Computed values

rhombohedral GeTe (germanium telluride) in R3m, (11-20) cleavage, polar rhombohedral structure, cut between atomic planes 2.09 Å apart, with Ge and Te outermost on both sides by DFT (r2SCAN) (remark: on a k-mesh that may miss the band edges) → calculated bandgap at a rigid opening displacement of 0.15 Å 0.60 eV, calculated bandgap at a rigid opening displacement of 0.3 Å 0.57 eV, calculated bandgap at a rigid opening displacement of 0.45 Å 0.54 eV, calculated bandgap at a rigid opening displacement of 0.6 Å 0.51 eV, calculated bandgap at a rigid opening displacement of 0.8 Å 0.49 eV, calculated bandgap at a rigid opening displacement of 1.05 Å 0.49 eV
the Σ67 (337)[1-10] symmetric tilt grain boundary in diamond-cubic Si by hybrid DFT (HSE06) (remark: from thin grains and few k-points, so it can be tenths of an eV off; a lower structure may exist; may depend on the cell's size) → calculated band gap 1.33 eV, highest filled level measured from the bulk valence band maximum -0.14 eV, lowest unoccupied level relative to the bulk conduction band minimum 0.05 eV
hexagonal SiC (silicon carbide) in P63mc, 4H phase, isotropic in-plane tensile strain in (10-10), relaxed along the plane normal by DFT (r2SCAN) (remark: on a k-mesh that may miss the band edges) → calculated energy gap Eg at biaxial strain ε = 0% 2.61 eV, calculated energy gap Eg at biaxial strain ε = 0.8% 2.49 eV, calculated energy gap Eg at biaxial strain ε = 2% 2.32 eV, calculated energy gap Eg at biaxial strain ε = 4% 2.07 eV, calculated energy gap Eg at biaxial strain ε = 6% 1.82 eV, calculated energy gap Eg at biaxial strain ε = 8% 1.59 eV
cubic InP (indium phosphide) in F-43m, [111] tensile deformation with full transverse and shear relaxation by DFT (r2SCAN) (remark: on a coarse k-mesh that may miss the band edges) → bandgap at the r2SCAN peak stress 0.00 eV
GaN (gallium nitride) in P63mc, ordered alloy with In substituting for 1 of 2 Ga atoms, wurtzite, charge-neutral GaInN2 cell, space group P3m1, In occupying entire (0001) planes, (10-10)[-12-10] shear with all other stress components relaxed by DFT (r2SCAN) (remark: on a k-mesh that may miss the band edges) → calculated energy gap between the highest occupied and lowest unoccupied states at 0% shear strain (vanishing if the guest species supplies carriers) 0.67 eV, calculated energy gap between the highest occupied and lowest unoccupied states at 1.4% shear strain (vanishing if the guest species supplies carriers) 0.64 eV, calculated energy gap between the highest occupied and lowest unoccupied states at 3.5% shear strain (vanishing if the guest species supplies carriers) 0.58 eV, calculated energy gap between the highest occupied and lowest unoccupied states at 7% shear strain (vanishing if the guest species supplies carriers) 0.51 eV, calculated energy gap between the highest occupied and lowest unoccupied states at 10.5% shear strain (vanishing if the guest species supplies carriers) 0.44 eV, calculated energy gap between the highest occupied and lowest unoccupied states at 14% shear strain (vanishing if the guest species supplies carriers) 0.39 eV
the Σ13 (320)[001] symmetric tilt grain boundary in rock-salt MgO by DFT (r2SCAN) (remark: from thin grains and few k-points, so it can be tenths of an eV off) → calculated band gap 4.34 eV
free-standing monolayer PdS2 (pentagonal) by G₀W₀@r2SCAN → calculated band gap 2.49 eV
β-Ga2O3 twin boundary with twin plane (-301) by hybrid DFT (HSE06) (remark: from thin grains and few k-points, so it can be tenths of an eV off) → calculated band gap 3.64 eV, highest filled level measured from the bulk valence band maximum 0.22 eV, lowest unoccupied level relative to the bulk conduction band minimum -0.33 eV
cubic GaAs (gallium arsenide) in F-43m, constant hydrostatic P = 4 GPa, tension ∥ [111], other σij relaxed, σ and ε referenced to the state under P alone by DFT (r2SCAN) (remark: on a k-mesh that may miss the band edges) → calculated band gap at 12.5% tensile strain 0.00 eV, calculated band gap at 15% tensile strain 0.00 eV, calculated band gap at 17.5% tensile strain 0.00 eV, calculated band gap at 20% tensile strain 0.00 eV, calculated band gap at 22.5% tensile strain 0.00 eV
Ge in Fd-3m, in biaxial tension in (100), equal strains in the plane, free along its normal by HSE06 on r2SCAN geometries (remark: on a coarse k-mesh that may miss the band edges) → bandgap at the r2SCAN peak stress 0.00 eV
free-standing monolayer h-BN by hybrid DFT (HSE06) (remark: the conduction band edge is a weakly bound state) → calculated band gap 5.67 eV
C in Fd-3m, under a constant hydrostatic pressure of 4 GPa, in tension along [111], other stresses relaxed, stress and strain counted from the hydrostatic state by HSE06 on r2SCAN geometries (remark: on a coarse k-mesh that may miss the band edges) → bandgap at the r2SCAN peak stress 2.13 eV
hexagonal AlN (aluminum nitride) in P63mc, (10-10) cleavage through a layer of substitutional Ga on Al sites, hexagonal wurtzite, gallium sheet concentration 1.62 atoms per nm² or 1 for every 4 primitive 2D cells, uncharged cell, split between atomic planes spaced 1.79 Å, each surface exposing both Al and N by DFT (r2SCAN) (remark: on a k-mesh that may miss the band edges) → calculated bandgap at a rigid opening displacement of 0.25 Å 4.51 eV, calculated bandgap at a rigid opening displacement of 0.45 Å 4.19 eV, calculated bandgap at a rigid opening displacement of 0.65 Å 3.83 eV, calculated bandgap at a rigid opening displacement of 0.9 Å 3.27 eV, calculated bandgap at a rigid opening displacement of 1.4 Å 2.33 eV, calculated bandgap at a rigid opening displacement of 2.2 Å 1.71 eV
hexagonal Si3N4 (silicon nitride) in P63/m, beta-Si3N4 lattice, one-dimensional strain perpendicular to the (0001) planes, laterally clamped by DFT (r2SCAN) (remark: on a k-mesh that may miss the band edges) → calculated band gap at 33% tensile strain 0.87 eV, calculated band gap at 36% tensile strain 0.63 eV
tetragonal BaTiO3 (barium titanate) in P4mm, tetragonal perovskite structure, in shear on (001) along [010], other stresses relaxed by DFT (r2SCAN) (remark: in r2SCAN the structure is unstable, or nearly so, even before it's strained; on a coarse k-mesh that may miss the band edges) → bandgap at the r2SCAN peak stress 2.66 eV
trigonal SiO2 (silica) in P3121, (0001) cleavage, alpha-quartz lattice, cleavage through a 0.54 Å gap between atomic planes, exposing oxygen on both faces by DFT (r2SCAN) (remark: on a k-mesh that may miss the band edges) → calculated bandgap at a rigid opening displacement of 1.05 Å 3.32 eV, calculated bandgap at a rigid opening displacement of 1.4 Å 2.55 eV, calculated bandgap at a rigid opening displacement of 1.9 Å 2.02 eV, calculated bandgap at a rigid opening displacement of 2.6 Å 1.82 eV, calculated bandgap at a rigid opening displacement of 3.6 Å 1.77 eV
(121) twin boundary of monoclinic HfO2 by hybrid DFT (HSE06) (remark: from thin grains and few k-points, so it can be tenths of an eV off) → calculated band gap 5.66 eV, highest filled level measured from the bulk valence band maximum 0.06 eV, lowest unoccupied level relative to the bulk conduction band minimum 0.02 eV
CeO2 in Fm-3m, fluorite-type structure, in tension along [110], other stresses relaxed by DFT (r2SCAN) (remark: on a k-mesh that may miss the band edges; past the first instability in r2SCAN) → calculated band gap at 30% tensile strain 2.07 eV, calculated band gap at 32.5% tensile strain 2.12 eV, calculated band gap at 35% tensile strain 2.15 eV
the (221)[1-10] symmetric tilt grain boundary in rutile SnO2 by hybrid DFT (HSE06) (remark: from thin grains and few k-points, so it can be tenths of an eV off; the two grains' band edges are offset, which narrows the gap) → calculated band gap 2.51 eV, highest filled level measured from the bulk valence band maximum 0.26 eV, lowest unoccupied level relative to the bulk conduction band minimum -0.12 eV